DFT results

r²SCAN+D3(BJ) predicts that La4CuIn3 (Pmm2) (+0.5% uniaxial strain along [010]) has a N(E) within ~0.2 eV of E_F of 0.808 states/eV per atom, a strain energy E_s of 0.087 meV/atom and a uniaxial stress σ (positive in tension) of 0.191 GPa.
optB88-vdW predicts that HfNF (R-3m) has a calculated smallest valence-to-conduction band gap at the same k-point of 2.574 eV.
HSE06 predicts that Be2Hg4TeSe5 (Cm) (-1.5% biaxial strain in the (001) plane) (remark: without LO-TO splitting) has a highest-frequency Γ mode without LO–TO splitting of 508 cm⁻¹.
MACE-MPA-0 (machine-learned potential) predicts that CaLa2Ga3 (P4/mmm) has a lowest optical phonon frequency at Γ (imaginary shown as negative) of 58.75 cm⁻¹.
r2SCAN gives Li2TlAsBr6 (R-3) (on the lattice of Li2TlSbBr6) (remark: without LO-TO splitting) a highest-frequency Γ mode without LO–TO splitting of 259 cm⁻¹.
r²SCAN+rVV10 gives SrPbCl4 (P4/mmm) an atomic volume of 28.0 Å3/atom.
r2SCAN gives YSAt (P21/m) (remark: without LO-TO splitting) a highest-frequency Γ mode without LO–TO splitting of 278 cm⁻¹.
OFR2 predicts that Au (Fm-3m) (+1.5% uniaxial strain along [001]) has a ρ_0λ within the basal plane of 8.427 10⁻¹⁶ Ω m² and a product of resistivity and electron mean free path along the c direction of 8.358 10⁻¹⁶ Ω m².
AM05 gives cubic antiperovskite Ca3NBi (at a pressure of 1 GPa) a calculated band gap E_g of 0.28 eV.
r2SCAN predicts that ZrMoSe4 (P-6m2) (remark: doubtful: it includes the strain energy of another functional's geometry) has a formation enthalpy of -1.00 eV/atom.
PET-OMat-S+D3(BJ) (machine-learned potential) predicts that Sb3GaSe2S2Te2 (Cm) (remark: without LO-TO splitting) has a highest-frequency Γ mode without LO–TO splitting of 262 cm⁻¹.
r2SCAN predicts that Sr2AlO3H (I4mm) (at a pressure of 6 GPa) has an atomic volume of 12.3 Å3/atom.